Computed values

GaSbO4 (space group I41md) was studied in the study of doping limits (r2SCAN+rVV10, against HSE06's band edges), where its p-type doping limit above the valence-band top equals 1.60 eV and its n-type doping limit below the conduction-band bottom equals -0.69 eV.